DFT results

When cleavage on the (110) plane of Ir (Fm-3m) (cut between atomic planes 1.36 Å apart) is calculated with DFT-r2SCAN (remark: r2SCAN probably overstates the clean faces' magnetism), the rigid decohesion energy at an opening of 0.15 Å is 0.211 J m⁻², the rigid decohesion energy at an opening of 0.3 Å is 0.688 J m⁻², the rigid decohesion energy at an opening of 0.45 Å is 1.276 J m⁻², the rigid decohesion energy at an opening of 0.52 Å is 1.562 J m⁻², the rigid decohesion energy at an opening of 0.6 Å is 1.888 J m⁻² and the rigid decohesion energy at an opening of 0.8 Å is 2.680 J m⁻². When cleavage through a sheet of Si on Ti sites in the (100) plane of TiN (Fm-3m) (2.79 Si/nm² (1 per 4 in-plane primitive cells), charge-neutral cell, cleaved between planes 2.12 Å apart, Ti and N in the outermost layer of both faces) is calculated with DFT-r2SCAN, the rigid decohesion energy at an opening of 0.25 Å is 0.496 J m⁻², the rigid decohesion energy at an opening of 0.37 Å is 0.888 J m⁻², the rigid decohesion energy at an opening of 0.45 Å is 1.154 J m⁻², the rigid decohesion energy at an opening of 0.65 Å is 1.762 J m⁻², the rigid decohesion energy at an opening of 0.9 Å is 2.353 J m⁻² and the rigid decohesion energy at an opening of 1.4 Å is 3.010 J m⁻². We ran DFT-r2SCAN on cleavage through a sheet of Mg on Cu sites in the (100) plane of Cu (Fm-3m) (3.92 Mg per nm² or 1 per 4 primitive cells of the plane, neutral cell, cut between atomic planes 1.79 Å apart) and found that its rigid decohesion energy at an opening of 2.2 Å is 2.911 J m⁻² and its decohesion energy for complete rigid separation is 3.248 J m⁻².